{"compound": "FeAlSi4O11", "space_group": "P1", "method": "r2SCAN+U", "atomic volume [Å3/atom]": 13.6}
{"compound": "BeP2Si", "space_group": "#122", "method": "r2SCAN+rVV10", "atomic volume [Å3/atom]": 16.6}
{"compound": "Be2S26Zn25", "space_group": "#44", "method": "r2SCAN", "atomic volume [Å3/atom]": 19.5}
{"compound": "FI3Zn2", "space_group": "#36", "method": "HSE06", "atomic volume [Å3/atom]": 44.3}